Simulation summary

Compound  System  Method  Remark  Result
chlorine-terminated Si(111) surface  reaction P(SiH3)3(g) + Cl* → P(SiH3)2* + SiH3Cl(g) (exchange with a surface group; the two bonds swap partners) at a surface Si atom, lateral cell size 1.15 nm²  transition-state theory on HSE06-D3(BJ)//r2SCAN+rVV10 with a CCSD(T) cluster correction  not checked against measurements  decadic logarithm of the unimolecular rate constant (s⁻¹) for reaction of the adsorbed complex at 800 °C -6.3; decadic logarithm of the unimolecular rate constant (s⁻¹) for reaction of the adsorbed complex at 1000 °C -4.0
a-SiO2 surface, OH coverage 4.1 nm⁻²  reaction O-H* + SiH3(NiPr2) → O-SiH3* + HNiPr2 (first ligand exchange), lateral cell area of 1.45 nm²  transition-state theory on r2SCAN+rVV10  this method missed its lab check on barriers; one patch of a glass that a learned potential made; the products lie above the transition state; the reference surface relaxed to a lower form  log k (base 10, s⁻¹) referenced to the adsorbed state, T = 100 °C 8.2; log k (base 10, s⁻¹) referenced to the adsorbed state, T = 200 °C 9.0; log k (base 10, s⁻¹) referenced to the adsorbed state, T = 300 °C 9.6; log k (base 10, s⁻¹) referenced to the adsorbed state, T = 400 °C 9.9
clean Si(001)-2×1 having a lone germanium atom in the subsurface position just under the site  reaction SiH4(g) → SiH3* + H* (dissociative adsorption) at the two atoms of one dimer (bare Si and bare Si), lateral cell area of 2.36 nm²  transition-state theory on r2SCAN+rVV10  this method missed its lab check on barriers  log k (base 10, s⁻¹) referenced to the adsorbed state, T = 800 °C 11.0; log k (base 10, s⁻¹) referenced to the adsorbed state, T = 1000 °C 11.1